Calculated properties

compound; system; method; remark; log10 of the uptake rate on Mo(110) over that on SiO2 (250 °C); log10 of the uptake rate on Mo(110) over that on SiO2 (400 °C)
clean Mo(110) vs. amorphous SiO2 with 4.1 OH/nm²; "initial uptake of MoO2Cl2 after the inhibitor benzotriazole (100 Pa; a layer with a one-molecule gap in each cell wherever it stays), precursor at 10 Pa"; transition-state theory on r2SCAN+rVV10 (no better than guessing on published processes); "this method missed its lab check on sticking probabilities; first steps on ideal surfaces, not a film's selectivity; one patch of a glass that a learned potential made; the slab has a lower form; this approach missed its lab check on selectivity; uptake on Mo(110) may be too high; uptake on SiO2 may be too low"; 6.5; 6.0